DFT results

triclinic CsSn2Te6Tl (P1), temperature: 200
functional: r²SCAN
lattice thermal conductivity in its best direction at 200 K by the Boltzmann equation in r2SCAN: 0.35 W/(m K)
mean lattice thermal conductivity with one isotope of each element at 200 K by the Boltzmann equation in r2SCAN: 0.34 W/(m K)
share of the heat-carrying phonons' scattering that is by four-phonon collisions at 200 K by the Boltzmann equation in r2SCAN: 16 %
free path beyond which half of the heat is carried at 200 K by the Boltzmann equation in r2SCAN: 13.3 nm
lattice thermal conductivity along a at 200 K by the Boltzmann equation in r2SCAN: 0.33 W/(m K)
lattice thermal conductivity along b at 200 K by the Boltzmann equation in r2SCAN: 0.34 W/(m K)